{"compound": "Pt2NiZn", "space_group": "Pmmm, orthorhombic", "system": "alternating spin-up and spin-down (010) planes", "method": "PBEsol", "calculated band-gap energy [eV]": 0.0}
{"compound": "Hf3Ti2Se9Te", "space_group": "P3m1, trigonal", "system": "uniaxially strained by -1.5% along [11-20]", "method": "rev-vdW-DF2", "calculated band-gap energy [eV]": 0.0}
{"compound": "ZrRhGa", "space_group": "P-62m, hexagonal", "method": "vdW-DF-cx", "calculated band-gap energy [eV]": 0.0}
{"compound": "Au2CuAs", "space_group": "P4/mmm", "method": "HSE06", "calculated band-gap energy [eV]": 0.0}
{"compound": "BaMgYTaO6", "space_group": "F-43m, cubic", "method": "MS2", "calculated band-gap energy [eV]": 3.3}
{"compound": "La2Fe17", "space_group": "R-3m, rhombohedral", "system": "+2% isotropic strain within the (0001) plane", "method": "PBEsol", "calculated band-gap energy [eV]": 0.0}
{"compound": "HfV2Ta6C6", "space_group": "Immm, orthorhombic", "system": "-3.6% isotropic strain within the (010) plane", "method": "PBEsol", "calculated band-gap energy [eV]": 0.0}
{"compound": "silicon dioxide", "space_group": "P21/c, monoclinic", "system": "-2.25% isotropic strain within the (100) plane", "method": "TASK", "calculated band-gap energy [eV]": 8.6, "experiment": "unstrained SiO2 (hexagonal, P3121): band gap = 8.9 eV (direct)"}
{"compound": "C2H12B2N2", "space_group": "P21/c, monoclinic", "method": "HSE06", "calculated band-gap energy [eV]": 7.6}
{"compound": "Ba5SrTi4O14", "space_group": "Amm2, orthorhombic", "system": "uniaxially strained by -0.5% along [001]", "method": "HSE06", "calculated band-gap energy [eV]": 3.4}
{"compound": "Ge3Cl8", "space_group": "F-43c, cubic", "system": "pressure: 4 GPa", "method": "vdW-DF3-opt2", "calculated band-gap energy [eV]": 3.5}
{"compound": "CdZnO2", "space_group": "P3m1", "system": "+1% uniaxial strain along [1-100], other dimensions held", "method": "r2SCAN", "calculated band-gap energy [eV]": 0.3}
{"compound": "C26H18N4Ni", "space_group": "Cmc21, orthorhombic", "system": "pressure: 3 GPa", "method": "r2SCAN+rVV10", "calculated band-gap energy [eV]": 1.3}
{"compound": "Mg2HfZrRh2Ga2", "space_group": "P-4m2, tetragonal", "system": "P-4m2-ordered, unlike-pair fraction 100%", "method": "HSE06", "calculated band-gap energy [eV]": 0.0}
{"compound": "BaTeF6", "space_group": "C2", "method": "AM05", "calculated band-gap energy [eV]": 4.6}
{"compound": "tetrafluoromethane", "space_group": "C2/c, monoclinic", "method": "M11", "calculated band-gap energy [eV]": 17.4}